Computed values

At the DFT (r2SCAN) level, tetragonal Al₅Au₂Mn₉ (space group P4mm) shows a computed electronic band gap of 0.00 eV.
At the DFT (r2SCAN) level, a (11-24) slab of hexagonal BaPd₂Sn (space group P6₃/mmc) shows a surface energy per unit area of 0.83 J m⁻².
At the r2SCAN+rVV10 level, tetragonal AgAl₃Sb₂Te₂ (space group P-4m2) shows a volumetric mass density of 4.80 g/cm3 and a cohesive energy of the solid of 3.43 eV/atom.
At the DD-r2SCANH with spin-orbit coupling level, monoclinic Al₆La₄O₁₆Sr (space group Pm) shows an Eg^dir − Eg (DD-r2SCANH) of 0.00 eV.
According to DFT (r2SCAN), Sc2Ti3Ge3 (space group P63/mcm) has a V/N of 17.6 Å^3/atom.
According to DFT (r2SCAN), a (11-26) slab of rhombohedral Rh₉SrY₂ (space group R-3m) has a work function φ of 3.88 eV.
At the DFT (r2SCAN) level, SbB3O6 (space group P213) shows a net magnetic moment μ of 0.00 μB/atom.
According to hybrid DFT (HSE06), tetragonal AlNOZn (space group P4₁) has a computed electronic band gap of 3.41 eV.
At the r2SCAN+rVV10 level, CdP₂Sn chalcopyrite shows a modulus of rigidity (G) of 31 GPa and a Young's modulus E of 81 GPa.
At the rev-vdW-DF2 level, trigonal IMgSbTe₂ (space group P321) shows a heat of formation of -0.53 eV/atom.
According to DFT (r2SCAN), the (111) surface of Sc4CuAu3 (space group Im-3m) has a surface energy per unit area of 1.42 J m⁻².
At the DFT (r2SCAN) level, Ca2GeS4 (space group Pnma) shows a net magnetic moment μ of 0.00 μB/atom.